{"compound": "Pm-3m TmMg(110) on a P4_2/mnm iron trigallide (101) substrate", "method": "r2SCAN+rVV10", "smallest cross-interface atomic separation [Å]": 2.60, "interfacial dipole energy [eV]": -0.51}
{"compound": "interface between yttrium and InGaAs2(001)", "method": "DFT (r2SCAN)", "γ_int [J/m2]": -3.48}
{"compound": "P6_3/mmc boron nitride (0001) on a Pmc2_1 AlGaN2(010) [wurtzite (10-10)] substrate", "method": "r2SCAN+rVV10", "work of separation per unit area [J/m2]": 0.44, "smallest cross-interface atomic separation [Å]": 1.69, "interfacial dipole energy [eV]": 0.04}
{"compound": "HfSi2 on AlP(110)", "method": "DFT (r2SCAN)", "γ_int [J/m2]": 0.84}